With r2SCAN-D4//ωB97X-D3(BJ), we obtain for the gas-phase dissociative electron attachment e⁻ + 1,3-C4F6 → CF2CFCFCF + F⁻ (parent molecule: hexafluoro-1,3-butadiene) (remark: not checked against measurements) a reaction threshold energy from thermochemistry at 0 K of 2.08 eV.
With LAK on r2SCAN geometries, we obtain for a Ga atom (neighbours O at 1.76, 1.79 and 1.81 Å; nearest metal Zn at 3.10 Å; 2.25 Å from the defect) at an O vacancy (charge +2; the missing O was bonded to 1 In and 2 Ga; nearest metals Ga at 2.2 Å, In at 2.5 Å, Ga at 2.7 Å, Ga at 3.2 Å and In at 3.7 Å) in amorphous InGaZnO4 (cooled at 3 K/ps) (remark: such values missed their lab check; a learned potential made the glass; includes a lasting rearrangement of the glass) a ⁷¹Ga QCC (C_Q) of 63.3 MHz and a η (EFG) of 0.36.
With ωB97M-V with measured sublimation enthalpies and rev-vdW-DF2's formation energy of the solid, we obtain for the reaction Rh(C2H4)2Cp(g) + SiHCl3(g) + 3/2 H2(g) → RhSi(s) + CpH(g) + 2 C2H4(g) + 3 HCl(g) (remark: this method missed its lab check) an enthalpy change of the reaction at 298 K of 0.42 eV.
With a collision-limit estimate on r2SCAN-D4//PBE0-D3(BJ), we obtain for the gas-phase reaction InH2(OMe) → InH2 + OMe (remark: not checked against measurements) a log10 of an upper bound on the high-pressure rate constant in s⁻¹ at 200 °C of -15.9, a log10 of an upper bound on the high-pressure rate constant in s⁻¹ at 300 °C of -10.0 and a log10 of an upper bound on the high-pressure rate constant in s⁻¹ at 400 °C of -5.9.
Calculations on the point defect Re$_{\mathrm{Sc}}$ in ScAl$_3$ (space group Pm-3m) with DFT (r2SCAN) (remark: not checked against measurements) yield a formation energy relative to the most stable Re site in the extreme Al-rich limit, where a native defect has zero formation energy of 0.00 eV, a formation energy relative to the most stable Re site in the extreme Sc-rich limit, where a native defect has zero formation energy of 2.92 eV and a formation energy relative to the most stable Re site, at the midpoint of the chemical potential range of 1.19 eV.
With LAK on r2SCAN geometries, we obtain for an O atom (bonded to 1 Ga and 2 Zn at 1.84 to 1.96 Å) in amorphous Ga-Zn oxide (Ga:Zn = 1:2) (defect-free, quenched sample 2) (remark: such values missed their lab check; a learned potential made the glass) a nuclear quadrupole coupling constant C_Q of ¹⁷O of 2.63 MHz.
Calculations on a Si atom (in C3H9Si; bonded to 3 C, and to Si of the surface) of reacted SiMe3(OH) (split into C3H9Si (on Si) and OH (on Si)) on unpassivated silicon (100) in the p(2×2) tilted-dimer structure (coverage 0.85 per nm²) with PBEsol ΔSCF on r2SCAN+rVV10 geometries (remark: not checked against measurements; other products may be lower) yield a core-level Si 2p3/2 binding-energy shift (relative to Si bonded to O and 3 C in gaseous SiMe3(OH)) of -1.63 eV.
Calculations on m-phase ZrO$_2$ (P21/c) with a tin content of 37.5% of all cations (stress-free, one quasi-random Zr20Sn12O64 cell) with r2SCAN+rVV10 (remark: the monoclinic phase is strongly distorted) yield a mean static dielectric constant at fixed strain of 20.8, a minimum principal static dielectric constant (clamped, constant strain) of 14.9, an intermediate principal static κ at fixed strain of 20.5 and a highest principal component of the static clamped-strain permittivity of 27.0.
With BEEF-vdW on rescaled rev-vdW-DF2 geometries, we obtain for Al(111) with one Al atom 4.7 Å below the surface replaced by O (O relaxes off the site) (remark: the same calculation in rev-vdW-DF2 missed its lab check on pure metals) an energy to replace one aluminum atom with oxygen, using gaseous H$_2$O minus H$_2$ as the source and solid aluminum as the sink of -0.40 eV.
Calculations on a Si dangling bond (backed by three Si, a model of the Pb1 centre) near the interface of SiO$_2$ on (001)-oriented Si (0.6 Å into the Si from interface 2, total charge 0, reaction: Si-H + NH3 → Si-NH2 + H2) with HISS (remark: one path at one site in one model; an end point may not be fully relaxed; the path dips below its start; not checked against measurements) yield an E(initial) w.r.t. isolated passivated site (q = 0) + gas-phase NH$_3$ of 1.11 eV.
Calculations on the dissociation of gaseous MoCl(CO)$_2$ into MoCl(CO) and CO with CCSD(T)//ωB97X-D3(BJ) (remark: not checked against measurements; a ground state's spin is unsure) yield an energy required to break the bond at T = 0 K of 1.22 eV.
Calculations on gaseous Hf(NMe2)3(OH)⁺ (doublet, cation of: tris(dimethylamido)(hydroxo)hafnium) with ωB97X-D3(BJ) yield a Hf Hirshfeld charge of 0.80 e, a lowest charge on any dimethylamino ligand from Hirshfeld population analysis of -0.04 e, a highest Hirshfeld charge on an NMe2 ligand of 0.41 e, an OH group charge (Hirshfeld) of -0.18 e, a Hirshfeld spin population on the Hf atom of -0.01 and a lowest Hirshfeld group spin population among the N(CH3)2 ligands of 0.01.